Simulation summary

We ran SevenNet-l3i5 (machine-learned potential) on delta′-niobium nitride (P6_3/mmc, No. 194) ([0001] axis strained by +1.6%, remaining dimensions unchanged) and found that its E_strain is 4.543 meV atom⁻¹ and its longitudinal stress in uniaxial tension (+) or compression (−) is 8.544 GPa. When CoNi2Ga (P4/mmm, No. 123) (uniaxially strained by -2% along [001]) is calculated with HSE06 hybrid DFT (remark: doubtful), the E_strain is 1.104 meV atom⁻¹ and the longitudinal stress in uniaxial tension (+) or compression (−) is -2.254 GPa. We ran vdW-DF3-opt2 on BeHgS2 (P-4m2, No. 115) ([001] axis strained by -2.25%, remaining dimensions unchanged) and found that its E_strain is 3.865 meV atom⁻¹ and its longitudinal stress in uniaxial tension (+) or compression (−) is -2.709 GPa. We ran r2SCAN meta-GGA on Cu3TaS3Te (R3m, No. 160) (shear strain of +3.38% between the [0001] and [1-100] directions) and found that its E_strain is 2.612 meV atom⁻¹ and its shearing stress (τ) is 1.121 GPa. When Cs2CdS2 (Ibam, No. 72) (+0.8% equibiaxial strain in (010)) is calculated with DFT (PBEsol), the E_strain is 0.535 meV atom⁻¹ and the mean in-plane normal stress in the tension-positive convention is 0.314 GPa. We ran MACE-MPA-0 (machine-learned potential) on Ta2Pb (I4/mmm) (-3.6% biaxial strain in the (110) plane) and found that its E_strain is 64.40 meV atom⁻¹ and its mean in-plane normal stress in the tension-positive convention is -16.63 GPa. When gray selenium (-3% equibiaxial strain in (0001), other strain components zero) is calculated with r²SCAN+D3(BJ), the E_strain is 5.425 meV atom⁻¹ and the mean in-plane normal stress in the tension-positive convention is -1.081 GPa. We ran r2SCAN meta-GGA on B2PAs (Pmc2_1, No. 26) (+1.2% equibiaxial strain in (001)) and found that its E_strain is 4.830 meV atom⁻¹ and its mean in-plane normal stress in the tension-positive convention is 4.974 GPa. We ran DFT (PBEsol) on Ba2HfS2Se2 (I4/mmm, No. 139) (+2.4% equibiaxial strain in (001)) and found that its E_strain is 13.37 meV atom⁻¹ and its mean in-plane normal stress in the tension-positive convention is 3.073 GPa. When Al2AsSb (P-4m2, No. 115) (+2.4% equibiaxial strain in (001)) is calculated with SCAN+rVV10, the E_strain is 9.035 meV atom⁻¹ and the mean in-plane normal stress in the tension-positive convention is 2.272 GPa. We ran PET-MAD-S 1.6 (machine-learned potential) on Sc4SbTe4 (C2/m, No. 12) (uniaxially strained by -2% along [001]) and found that its E_strain is 2.461 meV atom⁻¹ and its longitudinal stress in uniaxial tension (+) or compression (−) is -1.392 GPa. We ran r2SCAN meta-GGA on Na3TeF (Pm-3m, No. 221) (uniaxially strained by +2.4% along [111]) and found that its E_strain is 1.983 meV atom⁻¹ and its longitudinal stress in uniaxial tension (+) or compression (−) is 1.289 GPa. We ran DFT (PBEsol) on stannite CZTSe (uniaxially strained by -2.4% along [110]) and found that its E_strain is 2.869 meV atom⁻¹ and its longitudinal stress in uniaxial tension (+) or compression (−) is -1.706 GPa. We ran PET-MAD-S 1.6 (machine-learned potential) on Ba2H3Br (P-3m1) (+4.5% shear strain between [11-20] and [1-100]) and found that its E_strain is 3.192 meV atom⁻¹ and its shearing stress (τ) is 1.067 GPa. When B2AsSb (R3m) (+3% uniaxial strain along [1-100]) is calculated with DFT (PBEsol), the E_strain is 10.18 meV atom⁻¹ and the longitudinal stress in uniaxial tension (+) or compression (−) is 6.824 GPa. When ilmenite-type zinc metastannate (uniaxially strained by +1.2% along [0001]) is calculated with WC, the E_strain is 0.834 meV atom⁻¹ and the longitudinal stress in uniaxial tension (+) or compression (−) is 1.929 GPa. We ran TM on zinc-blende ZnSe (F-43m, No. 216) (+2% equibiaxial strain in (110), other strain components zero) and found that its E_strain is 7.241 meV atom⁻¹ and its mean in-plane normal stress in the tension-positive convention is 2.736 GPa. When D03 Cu3Al (uniaxially strained by -1% along [001]) is calculated with PET-OMAD-S (machine-learned potential), the E_strain is 0.040 meV atom⁻¹ and the longitudinal stress in uniaxial tension (+) or compression (−) is -0.120 GPa. When 2H-SiC (P63mc) (+4.5% shear strain between [1-100] and [11-20]) is calculated with GFN1-xTB (tight binding), the E_strain is 9.815 meV atom⁻¹ and the shearing stress (τ) is 6.173 GPa. When Ga7P3As3Sb (R3m, No. 160) ([0001] axis strained by +2.4%, remaining dimensions unchanged) is calculated with r2SCAN meta-GGA, the E_strain is 6.161 meV atom⁻¹ and the longitudinal stress in uniaxial tension (+) or compression (−) is 3.571 GPa. We ran r2SCAN meta-GGA on SrNbNO2 (P4mm) (+3% shear strain between [100] and [001]) and found that its E_strain is 2.756 meV atom⁻¹ and its shearing stress (τ) is 2.095 GPa. When Cd2Zn2S3Te (R3m, No. 160) (-3% equibiaxial strain in (0001), other strain components zero) is calculated with DFT-LDA, the E_strain is 19.72 meV atom⁻¹ and the mean in-plane normal stress in the tension-positive convention is -4.818 GPa. When Al4GaN5 (Immm, No. 71) (-2.4% equibiaxial strain in (001)) is calculated with PET-OMAD-S+D3(BJ) (machine-learned potential), the E_strain is 20.14 meV atom⁻¹ and the mean in-plane normal stress in the tension-positive convention is -16.81 GPa. We ran LAK on Sc2O2S (scandium oxysulfide) (P-3m1, No. 164) (uniaxially strained by -1.5% along [0001]) and found that its E_strain is 1.550 meV atom⁻¹ and its longitudinal stress in uniaxial tension (+) or compression (−) is -3.164 GPa. When PdSb2 (Pnnm) (-2.4% uniaxial strain along [010]) is calculated with PET-OMAD-S (machine-learned potential), the E_strain is 4.955 meV atom⁻¹ and the longitudinal stress in uniaxial tension (+) or compression (−) is -2.818 GPa. When Hg2Mg2Se3Te (P-4m2, No. 115) (-1.6% equibiaxial strain in (100)) is calculated with DFT (PBEsol), the E_strain is 3.116 meV atom⁻¹ and the mean in-plane normal stress in the tension-positive convention is -1.056 GPa. When CdHg2ZnTe4 (P-4m2, No. 115) (+1% equibiaxial strain in (110)) is calculated with PET-OMat-S (machine-learned potential), the E_strain is 0.830 meV atom⁻¹ and the mean in-plane normal stress in the tension-positive convention is 0.390 GPa. When rutile GeO2 (P42/mnm) (-0.75% biaxial strain in the (110) plane) is calculated with rigid-ion Morse (force field), the E_strain is 2.148 meV atom⁻¹ and the mean in-plane normal stress in the tension-positive convention is -4.949 GPa. When Ge3O4 (P21/c) (+1.5% uniaxial strain along [001]) is calculated with r²SCAN+rVV10, the E_strain is 1.259 meV atom⁻¹ and the longitudinal stress in uniaxial tension (+) or compression (−) is 2.206 GPa. When HgZn3Se2Te2 (R3m) (+1% uniaxial strain along [1-100]) is calculated with Stillinger-Weber (force field), the E_strain is 0.559 meV atom⁻¹ and the longitudinal stress in uniaxial tension (+) or compression (−) is 0.666 GPa. We ran PET-MAD-S 1.6+D3(BJ) (machine-learned potential) on BaCu2GeSe4 (I222, No. 23) (-0.75% equibiaxial strain in (001)) and found that its E_strain is 0.669 meV atom⁻¹ and its mean in-plane normal stress in the tension-positive convention is -0.573 GPa. When Ru2Co2Ni (P2/m) (-1% biaxial strain in the (001) plane) is calculated with CHGNet 0.3.0 (machine-learned potential), the E_strain is 3.220 meV atom⁻¹ and the mean in-plane normal stress in the tension-positive convention is -4.135 GPa.